Simulation summary

Task: estimate the r2SCAN+rVV10 result for Zn2Ag2Cl7 (C2/m, monoclinic).
Answer: nearest neighbours (Zn–Cl) 2.23 Å and nearest neighbours (Ag–Cl) 2.52 Å

Q: What does DFT (r2SCAN) give for GaMgLaGe2 (P3m1, trigonal)?
A: The nearest neighbours (Ga–Ge) is 2.62 Å, the nearest neighbours (Mg–Ge) is 2.64 Å and the nearest neighbours (La–Ge) is 3.09 Å.

Q: What does r2SCAN+rVV10 give for PuMgKBr6 (P-31c, trigonal)?
A: The nearest neighbours (Mg–Br) is 2.68 Å, the nearest neighbours (Pu–Br) is 2.88 Å and the nearest neighbours (K–Br) is 3.22 Å.

Task: estimate the r2SCAN+rVV10 result for CsZnAuS2 (Cmme).
Answer: nearest neighbours (Au–S) 2.33 Å, nearest neighbours (Zn–S) 2.37 Å and nearest neighbours (Cs–S) 3.56 Å

Q: What does DFT (r2SCAN) give for Mg6Pd2Au (P-3m1)?
A: The nearest neighbours (Mg–Au) is 2.65 Å and the nearest neighbours (Mg–Pd) is 2.70 Å.

Q: What does r2SCAN+U+rVV10 give for PuMn2CsBr8 (R-3, rhombohedral)?
A: The nearest neighbours (Mn–Br) is 2.43 Å, the nearest neighbours (Pu–Br) is 2.88 Å and the nearest neighbours (Cs–Br) is 3.91 Å.

Task: estimate the r2SCAN+rVV10 result for Ce2NSBr2 (Pmc2_1, orthorhombic).
Answer: nearest neighbours (Ce–N) 2.25 Å, nearest neighbours (Ce–S) 2.76 Å and nearest neighbours (Ce–Br) 2.89 Å

Task: estimate the DFT (r2SCAN) result for Ga3Pt4YLa2 (P-4m2, tetragonal).
Answer: nearest neighbours (Pt–Ga) 2.51 Å, nearest neighbours (Y–Pt) 2.79 Å and nearest neighbours (La–Ga) 3.29 Å

Q: What does DFT (r2SCAN) give for Cr8MoV2 (C2/m, monoclinic)?
A: The nearest neighbours (Cr–Cr) is 2.55 Å, the nearest neighbours (Mo–Cr) is 2.57 Å and the nearest neighbours (V–Cr) is 2.57 Å.

Task: estimate the DFT (r2SCAN) result for Zn5PdMg6 (P2/m, monoclinic).
Answer: nearest neighbours (Mg–Pd) 2.75 Å and nearest neighbours (Mg–Zn) 2.75 Å

Task: estimate the DFT (r2SCAN) result for AlZnSc (P-6m2, hexagonal).
Answer: nearest neighbours (Zn–Al) 2.52 Å and nearest neighbours (Sc–Zn) 2.99 Å

Q: What does r2SCAN+rVV10 give for Ba2ZrSe4 (P21/m)?
A: The nearest neighbours (Zr–Se) is 2.51 Å and the nearest neighbours (Ba–Se) is 3.25 Å.

Task: estimate the DFT (r2SCAN) result for Pt6UY (P4/mmm, tetragonal).
Answer: nearest neighbours (Pt–Pt) 2.90 Å, nearest neighbours (U–Pt) 2.90 Å and nearest neighbours (Y–Pt) 2.91 Å

Q: What does r2SCAN+U give for CoZn2K3F9 (P-3m1, trigonal)?
A: The nearest neighbours (Zn–F) is 2.02 Å, the nearest neighbours (Co–F) is 2.03 Å and the nearest neighbours (K–F) is 2.86 Å.

Task: estimate the r2SCAN+U result for MnMgGe2O6 (C2/c, monoclinic).
Answer: nearest neighbours (Ge–O) 1.71 Å, nearest neighbours (Mg–O) 2.01 Å and nearest neighbours (Mn–O) 2.12 Å

Task: estimate the DFT (r2SCAN) result for GaRh2LaSi (I4mm, tetragonal).
Answer: nearest neighbours (Rh–Si) 2.37 Å, nearest neighbours (Rh–Ga) 2.50 Å and nearest neighbours (La–Ga) 3.25 Å

Q: What does DFT (r2SCAN) give for Y2MgAg (Fm-3m)?
A: The nearest neighbours (Y–Ag) is 3.22 Å and the nearest neighbours (Y–Mg) is 3.22 Å.

Q: What does DFT (r2SCAN) give for WCa3N3 (P6_3/m, hexagonal)?
A: The nearest neighbours (W–N) is 1.86 Å and the nearest neighbours (Ca–N) is 2.45 Å.

Q: What does DFT (r2SCAN) give for AuY5 (C2/m, monoclinic)?
A: The nearest neighbours (Y–Au) is 3.00 Å and the nearest neighbours (Y–Y) is 3.39 Å.

Q: What does DFT (r2SCAN) give for Nd5Si3C (P6_3/mcm, hexagonal)?
A: The nearest neighbours (Nd–C) is 2.59 Å and the nearest neighbours (Nd–Si) is 3.14 Å.

Task: estimate the r2SCAN+U+rVV10 result for KMn5Cl12 (P21/m).
Answer: nearest neighbours (Mn–Cl) 2.39 Å and nearest neighbours (K–Cl) 2.87 Å

Task: estimate the DFT (r2SCAN) result for Mg2La3Ca2 (Cmmm, orthorhombic).
Answer: nearest neighbours (Ca–Mg) 3.42 Å, nearest neighbours (La–Mg) 3.44 Å and nearest neighbours (La–La) 3.69 Å

Task: estimate the DFT (r2SCAN) result for IrSrSi3 (I4mm, tetragonal).
Answer: nearest neighbours (Ir–Si) 2.39 Å and nearest neighbours (Sr–Si) 3.17 Å

Task: estimate the DFT (r2SCAN) result for Zn4Cu5Ni (P4/mmm, tetragonal).
Answer: nearest neighbours (Ni–Cu) 2.45 Å and nearest neighbours (Cu–Zn) 2.49 Å

Q: What does r2SCAN+rVV10 give for TiBa2Se2S2 (I4/mmm, tetragonal)?
A: The nearest neighbours (Ti–S) is 2.39 Å, the nearest neighbours (Ti–Se) is 2.62 Å and the nearest neighbours (Ba–Se) is 3.25 Å.

Task: estimate the DFT (r2SCAN) result for RuPS (P2_1, monoclinic).
Answer: nearest neighbours (P–S) 2.22 Å and nearest neighbours (Ru–P) 2.27 Å

Task: estimate the DFT (r2SCAN) result for YPd3Ge2 (P63/mmc).
Answer: nearest neighbours (Pd–Ge) 2.50 Å, nearest neighbours (Pd–Pd) 2.76 Å and nearest neighbours (Y–Ge) 3.07 Å

Task: estimate the r2SCAN+U result for AlFeSr2O5 (Cmc2_1, orthorhombic).
Answer: nearest neighbours (Al–O) 1.74 Å, nearest neighbours (Fe–O) 1.87 Å and nearest neighbours (Sr–O) 2.49 Å

Task: estimate the r2SCAN+rVV10 result for C17H22N2O2 (P1).
Answer: nearest neighbours (H–N) 1.01 Å, nearest neighbours (C–H) 1.08 Å, nearest neighbours (C–O) 1.26 Å and nearest neighbours (C–C) 1.39 Å

Q: What does r2SCAN+rVV10 give for BaCsAsSe4 (P2_1/m, monoclinic)?
A: The nearest neighbours (As–Se) is 2.29 Å, the nearest neighbours (Ba–Se) is 3.26 Å and the nearest neighbours (Cs–Se) is 3.70 Å.

Q: What does r2SCAN+U give for Pu4Al4O11 (Pm, monoclinic)?
A: The nearest neighbours (Al–O) is 1.87 Å and the nearest neighbours (Pu–O) is 2.44 Å.

Q: What does DFT (r2SCAN) give for SnCu3F8 (C222, orthorhombic)?
A: The nearest neighbours (Cu–F) is 1.94 Å and the nearest neighbours (Sn–F) is 1.97 Å.